Calculated properties

| Compound | Space group | System | Theory | Theoretical band gap Eg [eV] |
|---|---|---|---|---|
| tetragonal ordered ZnS0.5Se0.5 | P-4m2 | (001) in-plane biaxial strain of +3% | LDA (VWN) | 1.05 |